When chalcopyrite MgSiP$_{2}$ (I$\bar{4}$2d) (-1% strain applied along the [110] axis) is calculated with BLYP, the theoretical smallest direct gap is 1.774 eV. As measured, unstrained MgSiP2 (chalcopyrite, I-42d) has a band gap of 2.03 eV.

We ran mTASK on monoclinic TiV$_{2}$SnS$_{8}$ (P2/m) and found that its magnetic moment is 0.2 μB/atom.